First-principles data

Compound & Space group & Method & Result \\
\hline
ordered Cd0.25Zn0.75S0.875Se0.125 & #8 & PBEsol & cell volume per atom 20.9 A^3/atom \\
ordered AlSe0.5S0.5 & #187 & PBE+D3 & electron band mass 0.50 m_e \\